Computed values

Task: estimate the r2SCAN+rVV10 result for the B20Er3Ho3Ta4(10-15) surface (P6/mmm, no. 191).
Answer: surface energy σ 3.28 J m-2

Task: estimate the DFT-r2SCAN result for the Hf2N3Rb(103) surface (I4/mmm, no. 139).
Answer: surface energy σ 1.45 J m-2

Q: What does DFT-r2SCAN give for the Bi7O48PbPtSc7Sr16(001) surface (P-1, no. 2) (remark: may be polar)?
A: The surface energy σ is 1.14 J m-2.

Task: estimate the DFT-r2SCAN result for the Al3Ca(010) surface (Cmcm, no. 63).
Answer: surface energy σ 0.76 J m-2

Task: estimate the DFT-r2SCAN result for the O14Sc7Y3(11-3) surface (P1, no. 1).
Answer: surface energy σ 1.36 J m-2

Q: What does r2SCAN+rVV10 give for the RaSe5Sn2(010) surface (Pbam, no. 55)?
A: The surface energy σ is 0.40 J m-2.

Q: What does DFT-r2SCAN give for the (-221) surface of Mg11HfBeSi11As24 (P1)?
A: The surface energy σ is 0.75 J m-2.

Q: What does DFT-r2SCAN give for the Bi5O12Ru2(11-2) surface (C2/m, no. 12)?
A: The surface energy σ is 0.45 J m-2.

Q: What does DFT-r2SCAN give for the B37N35(100) surface (Pm, no. 6)?
A: The surface energy σ is 1.67 J m-2.

Task: estimate the DFT-r2SCAN result for the Bi10Ge4O23(011) surface (P1, no. 1) (remark: may be polar).
Answer: surface energy σ 0.81 J m-2

Task: estimate the r2SCAN+rVV10 result for the In6IrLi9MgPd7(11-2) surface (P2, no. 3).
Answer: surface energy σ 1.09 J m-2

Q: What does DFT-r2SCAN give for the alpha-titanium aluminum carbide 312(10-10) surface?
A: The surface energy σ is 2.15 J m-2.

Q: What does DFT-r2SCAN give for the HfSe(0001) surface (P-6m2, no. 187)?
A: The surface energy σ is 1.47 J m-2.

Q: What does r2SCAN+rVV10 give for the CaNb2Se4(010) surface (Pbcm, no. 57)?
A: The surface energy σ is 0.89 J m-2.

Task: estimate the DFT-r2SCAN result for the Br3LiPb3S4Si(10-10) surface (P63, no. 173) (another cut).
Answer: surface energy σ 0.20 J m-2

Q: What does DFT-r2SCAN give for the Al4Nb10Zn(221) surface (P42/mnm, no. 136)?
A: The surface energy σ is 2.41 J m-2.

Task: estimate the DFT-r2SCAN result for a (0001)-oriented surface of distrontium germanide (Sr2Ge) (P-62m, no. 189).
Answer: surface energy σ 0.63 J m-2

Q: What does DFT-r2SCAN give for the Re4Ta3Ti(12-38) surface (R-3m, no. 166)?
A: The surface energy σ is 3.59 J m-2.

Q: What does DFT-r2SCAN give for the Cr2O6Pd(101) surface (P42/mnm, no. 136)?
A: The surface energy σ is 0.60 J m-2.

Task: estimate the r2SCAN+rVV10 result for a (10-10)-oriented surface of silver cyanide (AgCN) (R3m, no. 160).
Answer: surface energy σ 0.19 J m-2

Task: estimate the DFT-r2SCAN result for the GdRu2Si(100) surface (Cmcm, no. 63).
Answer: surface energy σ 1.86 J m-2

Task: estimate the DFT-r2SCAN result for the (110) surface of Cd2Zn4(NH2)3F9 (Cmc21).
Answer: surface energy σ 0.36 J m-2

Task: estimate the DFT-r2SCAN result for the Be11CrSe12(113) surface (Fdd2, no. 43) (remark: perhaps lowered by a distortion).
Answer: surface energy σ 0.11 J m-2

Task: estimate the DFT-r2SCAN result for the As2BaSn(112) surface (I4/mcm, no. 140).
Answer: surface energy σ 0.55 J m-2

Q: What does DFT-r2SCAN give for the (112) surface of TaW7 (P4/mmm)?
A: The surface energy σ is 3.49 J m-2.

Task: estimate the DFT-r2SCAN result for the Cu2O4SiZn(112) surface (I-42d, no. 122) (remark: may be polar).
Answer: surface energy σ 0.98 J m-2

Q: What does DFT-r2SCAN give for the GeK2Mg(311) surface (Cmcm, no. 63)?
A: The surface energy σ is 0.41 J m-2.

Q: What does DFT-r2SCAN give for the (130) surface of SrSc3O5 (Cmcm)?
A: The surface energy σ is 0.91 J m-2.

Task: estimate the DFT-r2SCAN result for the MoN3Ta2(22-41) surface (P-62m, no. 189).
Answer: surface energy σ 2.51 J m-2

Task: estimate the DFT-r2SCAN result for the CuInPb2(001) surface (P4/nmm, no. 129).
Answer: surface energy σ 0.29 J m-2

Task: estimate the DFT-r2SCAN result for the (0001) surface of Pt2Bi3 (R-3).
Answer: surface energy σ 0.59 J m-2

Q: What does DFT-r2SCAN give for the (100) surface of HfTcSi2 (Pbam)?
A: The surface energy σ is 2.02 J m-2.